| compound | space group | case | theory | remark | result |
|---|---|---|---|---|---|
| beta-Si3N4 | P63/m | P on Si's site next to Ti on Si's site, in its lowest form at each charge | HSE | the supercell may bias an open shell's anisotropy; not checked against measurements | lowest principal value of the elastic dipole (positive if it expands the crystal) (charge -2, Fermi level at the valence band top) 12.9 eV; middle principal value of the elastic dipole (positive if it expands the crystal) (charge -2, Fermi level at the valence band top) 13.6 eV; highest principal value of the elastic dipole (positive if it expands the crystal) (charge -2, Fermi level at the valence band top) 27.7 eV |
| Si2N2O | Cmc21 | interstitial Zr, in the lowest form on its migration path | GGA-PBEsol | the supercell may bias an open shell's anisotropy; not checked against measurements | lowest principal value of the elastic dipole (positive if it expands the crystal) (charge +2, Fermi level at the valence band top) -7.8 eV; middle principal value of the elastic dipole (positive if it expands the crystal) (charge +2, Fermi level at the valence band top) -2.4 eV; highest principal value of the elastic dipole (positive if it expands the crystal) (charge +2, Fermi level at the valence band top) 3.8 eV |
| zinc(II) oxide | - | sulfur–sulfur complex (S_O–S_O), most favourable atomic arrangement for each defect charge | r²SCAN | not checked against measurements | lowest principal value of the elastic dipole (positive if it expands the crystal) (charge +2, Fermi level at the valence band top) 19.9 eV; middle principal value of the elastic dipole (positive if it expands the crystal) (charge +2, Fermi level at the valence band top) 29.2 eV; highest principal value of the elastic dipole (positive if it expands the crystal) (charge +2, Fermi level at the valence band top) 31.2 eV |
| aluminium | - | gold–vacancy pair (V_Al–Au_Al), lowest-energy state along the hop path | RPBE | a rival form or path lies close; the same calculation in PBEsol missed its lab check | lowest principal value of the elastic dipole (positive if it expands the crystal) -3.3 eV; middle principal value of the elastic dipole (positive if it expands the crystal) -2.1 eV; highest principal value of the elastic dipole (positive if it expands the crystal) -1.9 eV |
| α-aluminium oxide | R-3c | yttrium–carbon complex (Y_Al–C_O), most favourable atomic arrangement for each defect charge | HSE | the supercell may bias an open shell's anisotropy; not checked against measurements | lowest principal value of the elastic dipole (positive if it expands the crystal) (charge 0) 21.8 eV; middle principal value of the elastic dipole (positive if it expands the crystal) (charge 0) 28.4 eV; highest principal value of the elastic dipole (positive if it expands the crystal) (charge 0) 37.7 eV |
| bixbyite In2O3 | Ia-3 | Te on O's site, in its lowest form at each charge | HSE | not checked against measurements | lowest principal value of the elastic dipole (positive if it expands the crystal) (charge +2, Fermi level at the valence band top) 19.6 eV; middle principal value of the elastic dipole (positive if it expands the crystal) (charge +2, Fermi level at the valence band top) 23.7 eV; highest principal value of the elastic dipole (positive if it expands the crystal) (charge +2, Fermi level at the valence band top) 33.0 eV |
| baddeleyite (zirconium oxide) | - | magnesium–carbon complex (Mg_Zr–C_O), most favourable atomic arrangement for each defect charge | DD-r2SCAN | not checked against measurements | lowest principal value of the elastic dipole (positive if it expands the crystal) (charge +4, Fermi level at the valence band top) 4.1 eV; middle principal value of the elastic dipole (positive if it expands the crystal) (charge +4, Fermi level at the valence band top) 13.6 eV; highest principal value of the elastic dipole (positive if it expands the crystal) (charge +4, Fermi level at the valence band top) 23.9 eV |
| m-hafnium dioxide | - | copper–strontium complex (Cuᵢ–Sr_Hf), most favourable atomic arrangement for each defect charge | r²SCAN | not checked against measurements | lowest principal value of the elastic dipole (positive if it expands the crystal) (charge -1, Fermi level at the valence band top) 13.9 eV; middle principal value of the elastic dipole (positive if it expands the crystal) (charge -1, Fermi level at the valence band top) 22.5 eV; highest principal value of the elastic dipole (positive if it expands the crystal) (charge -1, Fermi level at the valence band top) 33.0 eV |
| hexagonal La2O3 | P-3m1 | Sr on La's site next to interstitial H, in its lowest form at each charge | r²SCAN | not checked against measurements | lowest principal value of the elastic dipole (positive if it expands the crystal) (charge 0) 1.3 eV; middle principal value of the elastic dipole (positive if it expands the crystal) (charge 0) 4.8 eV; highest principal value of the elastic dipole (positive if it expands the crystal) (charge 0) 8.9 eV |
| zircon (ZrSiO₄) | - | phosphorus–fluorine complex (P_Si–F_O), most favourable atomic arrangement for each defect charge | HSE | the pair may not be bound; not checked against measurements | lowest principal value of the elastic dipole (positive if it expands the crystal) (charge +2, Fermi level at the valence band top) -0.2 eV; middle principal value of the elastic dipole (positive if it expands the crystal) (charge +2, Fermi level at the valence band top) 1.2 eV; highest principal value of the elastic dipole (positive if it expands the crystal) (charge +2, Fermi level at the valence band top) 5.1 eV |
| monoclinic gallia | - | vacancy–hafnium complex (V_Ga–Hf_Ga), most favourable atomic arrangement for each defect charge | DD-r2SCAN | the supercell may bias an open shell's anisotropy; not checked against measurements | lowest principal value of the elastic dipole (positive if it expands the crystal) (charge 0) 0.8 eV; middle principal value of the elastic dipole (positive if it expands the crystal) (charge 0) 3.6 eV; highest principal value of the elastic dipole (positive if it expands the crystal) (charge 0) 11.5 eV |
| magnesia | - | sodium–sodium complex (Na_Mg–Na_Mg), most favourable atomic arrangement for each defect charge | DD-r2SCAN | the pair may not be bound; not checked against measurements | lowest principal value of the elastic dipole (positive if it expands the crystal) (charge -2, Fermi level at the valence band top) 12.9 eV; middle principal value of the elastic dipole (positive if it expands the crystal) (charge -2, Fermi level at the valence band top) 13.5 eV; highest principal value of the elastic dipole (positive if it expands the crystal) (charge -2, Fermi level at the valence band top) 14.9 eV |
| rutile SnO2 | P42/mnm | Ni on Sn's site, in its lowest form at each charge | r²SCAN | not checked against measurements | lowest principal value of the elastic dipole (positive if it expands the crystal) (charge 0) -15.7 eV; middle principal value of the elastic dipole (positive if it expands the crystal) (charge 0) -13.3 eV; highest principal value of the elastic dipole (positive if it expands the crystal) (charge 0) -11.3 eV |
| gallium(III) arsenide | - | hydrogen–selenium complex (Hᵢ–Se_As), most favourable atomic arrangement for each defect charge | r²SCAN | - | lowest principal value of the elastic dipole (positive if it expands the crystal) (charge 0) 2.7 eV; middle principal value of the elastic dipole (positive if it expands the crystal) (charge 0) 2.7 eV; highest principal value of the elastic dipole (positive if it expands the crystal) (charge 0) 4.8 eV |
| hafnon (hafnium orthosilicate) | - | phosphorus–nitrogen complex (P_Si–N_O), most favourable atomic arrangement for each defect charge | r²SCAN | not checked against measurements | lowest principal value of the elastic dipole (positive if it expands the crystal) (charge 0) -4.0 eV; middle principal value of the elastic dipole (positive if it expands the crystal) (charge 0) 0.1 eV; highest principal value of the elastic dipole (positive if it expands the crystal) (charge 0) 0.3 eV |
| alpha-quartz silicon dioxide | P3₂21 | carbon–aluminum complex (C_Si–Al_Si), most favourable atomic arrangement for each defect charge | r²SCAN | the supercell may bias an open shell's anisotropy; not checked against measurements | lowest principal value of the elastic dipole (positive if it expands the crystal) (charge +1, Fermi level at the valence band top) -4.1 eV; middle principal value of the elastic dipole (positive if it expands the crystal) (charge +1, Fermi level at the valence band top) -2.5 eV; highest principal value of the elastic dipole (positive if it expands the crystal) (charge +1, Fermi level at the valence band top) 6.5 eV |